First-principles data

When the removal of one surface atom as TiF4(g) on tetragonal SrTiO₃(001) surface with SrO termination, bare to begin with, plus 9.9 adsorbed HF per nm² (1.21 nm² surface cell) is calculated with RPBE//r2SCAN+rVV10 (remark: not checked against measurements; a rebuilt layer, which a real surface needn't reach; an upper bound), the lowest-energy removal cost among the sites examined, any ligands taken off the surface is 3.57 eV. When the band of the bend of CH bonded to two C and Pt (the 7th highest in wavenumber of 7 such; 2 modes per cell) at the reacting site after the step Pt(MeCp)Me3 → Pt(MeCp)Me2* + Me* on Ru(0001), with a quarter layer of O in hcp hollows (2×2) (1.0 nm² cell) is calculated with DFT-PBEsol (remark: not checked against measurements; the product may have lower forms), the IR intensity per cell with the field normal to the surface is 4.6 km/mol. We ran HSE06 on r2SCAN geometries on Zn-substituted BAs (F-43m, B-site dopant fraction 6.25%, dopant concentration 2.3×10²¹ cm⁻³) (neutral dopants in a periodic supercell, undoped r2SCAN lattice parameters, without SOC) (remark: this method missed its lab check; the mass is rough, as the band is strongly mixed) and found that its hole Drude effective mass is 0.385 m_0 and its unscreened plasma frequency is 2.86 eV. We ran r2SCAN with a full core hole on an O atom (neighbours Ga at 1.86 Å (which has 4 O), In at 2.11 Å (5 O), In at 2.29 Å (6 O), In at 2.39 Å (7 O)) in amorphous In-Ga-O with In:Ga = 2:1 (melt-quench model no. 8, without defects, 1 eV smearing, energy calibration from the experimental ZnO peak position) (remark: not checked against measurements; a learned potential made the glass) and found that its σ_peak (O K-edge absorption, 1st of 4 peaks) is 1.11 Mb, its O K-edge XAS intensity at the top of peak 2 of 4 (as a cross section) is 0.61 Mb, its σ_peak (O K-edge XAS, peak 3 of 4) is 0.75 Mb and its peak absorption cross section σ_peak at the oxygen K edge (4th peak out of 4) is 0.48 Mb.